Calculated properties

[r²SCAN+SOC] ThSi2-type YSi2 (I41/amd), (110) surface, 5.5 Å film: surface energy = 0.81 J/m²
[optB88-vdW] LaRhP (I41md), (110) surface, 7.2 Å film (remark: doubtful: it includes the strain energy of another functional's geometry): surface energy = 1.30 J/m²
[SOGGA] (101̄1)-oriented Au₃Ag₂In₃ surface (P6₃/mcm, No. 193), t_film = 11.0 Å (remark: doubtful: it includes the strain energy of another functional's geometry): surface energy = 0.98 J/m²
[DFT-HSE06] (0 0 1)-oriented TiSnS₄ surface (P2₁/c, No. 14), t_film = 12.2 Å (remark: doubtful: it includes the strain energy of another functional's geometry): surface energy = -0.49 J/m²
[DFT-r2SCAN] (1 1 0)-oriented Cr₃Si₄ surface (I4/mmm, No. 139), t_film = 8.5 Å: surface energy = 1.92 J/m²
[DFT-HSE06] (112̄0)-oriented YScPd₄Sn₂ surface (R3̄m, No. 166), t_film = 4.6 Å (remark: doubtful: it includes the strain energy of another functional's geometry): surface energy = 1.09 J/m²
[r²SCAN+SOC] (1 0 0)-oriented Ca₂Pt₂Sn surface (Immm, No. 71), t_film = 4.4 Å (remark: doubtful: it includes the strain energy of another functional's geometry): surface energy = 0.95 J/m²
[DFT-PBEsol] (0 1 0)-oriented TiTaMo₃ surface (Fmm2, No. 42), t_film = 4.5 Å: surface energy = 2.71 J/m²
[PET-OMat-S (machine-learned potential)] (1 0 0)-oriented GaB₄As₅ surface (Imm2, No. 44), t_film = 3.5 Å: surface energy = 0.76 J/m²
[SevenNet-0 (machine-learned potential)] (112̄0)-oriented MgPbSSe surface (P6̄m2, No. 187), t_film = 3.9 Å: surface energy = 0.12 J/m²
[DFT-HSE06] (1 0 0)-oriented TiTaSb surface (I4/mmm, No. 139), t_film = 8.0 Å (remark: doubtful: it includes the strain energy of another functional's geometry): surface energy = 1.78 J/m²
[PET-OMat-S (machine-learned potential)] HfPtCuIn (F-43m), (110) surface, 4.6 Å film: surface energy = 1.23 J/m²